crystal; symmetry; case; theory; largest persistent d-electron local moment in the paramagnet [Bohr magnetons]; instantaneous d-shell moment (maximum over sites) [Bohr magnetons]; mass enhancement factor
Pd2 Pt2 Rh1; C2/m, #12; on the lattice of RhNi2Pt2; PBEsol+DMFT; 0.224; 1.260; 1.127